Simulation summary

Formula & Symmetry & Theory & Result \\
\hline
Ba3Sb4O & P21/c & r2SCAN+rVV10 & m$_{e}$* along b 0.50 m_0; m$_{n}$* at 20° to the bc-plane normal 0.64 m_0; effective mass m$_{n}$* for electrons 20° away from the c axis 1.2 m_0 \\
CdZnTe$_{2}$ & #122 & r2SCAN+rVV10 & electron effective mass in the ab plane 0.11 m_0; effective electron mass in the c direction 0.11 m_0 \\
C6H12N2O8S2 & P-1 & r2SCAN+rVV10 & electron effective mass at 2° from the a axis 2.4 m_0; electron effective mass along a direction 13° from [011] 26 m_0 \\
LiH$_{2}$AsO$_{4}$ & #33 & DFT (r2SCAN) & effective electron mass in the c direction 0.57 m_0; m$_{e}$* along b 0.59 m_0; a-axis electron effective mass 0.63 m_0 \\
TlErSnCl$_{6}$ & #149 & r2SCAN+rVV10 & electron effective mass in the ab plane 1.6 m_0; effective electron mass in the c direction 1.6 m_0 \\
ThSe$_{3}$ & #11 & r2SCAN+rVV10 & a-axis electron effective mass 0.17 m_0; electron effective mass perpendicular to the ab plane 3.8 m_0; m$_{e}$* along b 6.5 m_0 \\
AlPaGeO6 & P-31c & DFT (r2SCAN) & electron effective mass in the ab plane 20 m_0; effective electron mass in the c direction 20 m_0 \\
Sb2S3 & P21/m & r2SCAN+rVV10 & electron effective mass at 21° from the a axis 0.32 m_0; m$_{e}$* along b 0.33 m_0; electron effective mass m$_{e}$* at 21° from the (001) normal 0.39 m_0 \\
LiZnBr$_{3}$ & #11 & r2SCAN+rVV10 & m$_{e}$* along b 0.33 m_0; a-axis electron effective mass 0.38 m_0; electron effective mass perpendicular to the ab plane 0.49 m_0 \\
InBS2 & R-3m & DFT (r2SCAN) & electron effective mass in the ab plane 0.99 m_0; effective electron mass in the c direction 0.62 m_0 \\
Sr$_{2}$V$_{2}$O$_{7}$ & #36 & DFT (r2SCAN) & a-axis electron effective mass 1.6 m_0; effective electron mass in the c direction 27 m_0 \\
Mg(NH$_{3}$)$_{2}$Br$_{2}$ & #62 & r2SCAN+rVV10 & effective electron mass in the c direction 0.36 m_0; a-axis electron effective mass 0.36 m_0; m$_{e}$* along b 0.36 m_0 \\